Simulation summary

| Formula | Case | Functional | Remark | Result |
|---|---|---|---|---|
| a-InZnO (In:Zn = 1:3) | In atom (bonded to 6 O; 3.72 Å from the defect) at an O vacancy holding one H (charge +1; as H on metal; the missing O was bonded to 4 Zn; nearest metals Zn at 1.7 Å, Zn at 2.0 Å, Zn at 2.4 Å, Zn at 2.6 Å and Zn at 3.4 Å) | r2SCAN meta-GGA | such values missed their lab check, which had only other elements; a learned potential made the glass; includes a lasting rearrangement of the glass | quadrupole coupling C_Q of ¹¹⁵In -129 MHz; field-gradient asymmetry η 0.73 |
| the reaction Ti(CH2)* → Ti* + CH2* on Si-terminated C54-TiSi2(111) | - | rev-vdW-DF2 | this method puts whole depositions too far uphill | reaction energy (each species adsorbed separately) 0.24 eV |
| an O vacancy with added F near the interface of amorphous SiO2 on amorphous InGaZnO4 | 0.3 Å into the amorphous SiO2 from interface 1 | HSE06 hybrid DFT | one site in one model; a nearby site is lower; a lower state of another sort isn't counted; includes a wider rearrangement of the stack; not checked against measurements | binding energy (positive if bound) relative to interstitial F 3.8 Å into the amorphous SiO2 (Fermi level at the VBM of amorphous InGaZnO4) 1.94 eV |
| amorphous SiO2 with 4.1 OH per nm² | reaction Ru(tmm)(CO)3 → Ru(tmm)(CO)2* + CO (Ru(tmm)(CO)3 = tricarbonyl(trimethylenemethane)ruthenium) at a full inhibitor layer of tris(dimethylamino)(methyl)silane (bound by SiMe(NMe2)3 + H* → SiC5H15N2* + C2H7N; 1.4 per nm²), less one molecule per cell,, 1.45 nm² cell | optB88-vdW//r2SCAN+rVV10 | not checked against measurements; one patch of a glass that a learned potential made; the slab has a lower form | reaction energy (from the separated reactants to the adsorbed products) 0.65 eV; reaction energy (from the separated reactants to the separated products) 0.81 eV |